Calculated properties

When a free-standing 2.29 nm thick (100) film of cubic zirconium nitride [Fm-3m] (10-layer slab) is calculated with RPBE on rescaled r2SCAN geometries (remark: this method missed its lab check on elements' work functions), the electron work function is 2.13 eV.